formula  space group  system  observed  functional  formation energy [eV/atom]
CaMg2Sb2  P-3m1  -  -  r²SCAN  -0.89
PtTeSe  P2_1  -  -  r²SCAN+D3  -0.31
manganic fluoride  C2/c  -  formation enthalpy -1071.1 kJ/mol (298 K)  r²SCAN+rVV10  -2.87
V5F12  P2  -  -  r²SCAN+rVV10  -3.17
Cu2MgTiO4  P2/m  spin polarization neglected  -  r²SCAN  -2.19
spinel cobalt manganite  -  -  -  r²SCAN+U  -1.84
V6O13  Fmmm  -  V6O13 (C2/m): formation enthalpy -4456 kJ/mol (298 K)  r²SCAN  -2.58
CuAuO  I4/mmm  -  -  HSE06  -0.07
Y2CoCH2  Immm  -  -  r²SCAN  -0.62
Ti5Sn3C  P6_3/mcm  -  -  r²SCAN  -0.56
Ca3Bi2Br6  R-3m  -  -  vdW-DF-cx  -1.68
Ag3Pd3O8  R-3m  -  -  r²SCAN  -0.17
SrHgHf2O6  R32  -  -  GGA-PBE  -2.71
U4BeSi3  Pmm2  -  -  r²SCAN  -0.29
BeGaReO6  P1  -  -  r²SCAN+rVV10  -2.04
Tm3O3(BO3)  P2_1/m  -  -  GGA-PBE  -3.35
Li2YBi  Fm-3m  -  -  r²SCAN  -0.29
alpha-thorium disilicide  -  -  formation enthalpy -42 kcal/mol (Cc (tetragonal, α), 298 K)  r²SCAN+rVV10  -0.63
MgBeP2O7  P1  -  -  HSE06  -2.56
CrSbO4  Cmmm  -  -  GGA-PBE  -1.60
CsLaNb2O7  P4/mmm  -  -  r²SCAN  -3.10
Fe2Ni6N  Fm-3m  -  -  GGA-PBEsol  0.04
calcium silicon nitride  P3_121  -  -  r²SCAN  -1.44
K3U4O12  R-3m  -  -  r²SCAN+U  -2.45
Ba3O2Cl2  Pnma  -  -  r²SCAN+rVV10  -2.85
MgNi3O6  R3  -  -  r²SCAN+U  -1.31
Mg3AlBN4  P2/m  -  -  r²SCAN  -1.17
Cs2NiAuO4  C2/m  -  -  r²SCAN+U  -1.10
Ba2GdPaO6  Fm-3m  -  -  r²SCAN  -3.56
ZrPdZn2  Cmcm  -  -  r²SCAN  -0.47
ScF3  Cmmm  -  ScF3 (Pm-3m): formation enthalpy -1658 kJ/mol, or -4.296 eV/atom (298 K)  r²SCAN+rVV10  -4.22
BaTaF7  R3  -  -  GGA-PBE  -3.52